crystal & symmetry & system & functional & remark & integrated spin density summed over all In sites [electrons] & integrated spin density summed over all P sites [electrons] \\
\hline
zinc-blende InP & F-43m & P on In's site, charge +1, spin 1/2, about C3v symmetry & DD-PBE0 on HSE06 geometries & its structure isn't quite that of the measured centre & 0.15 & 0.85 \\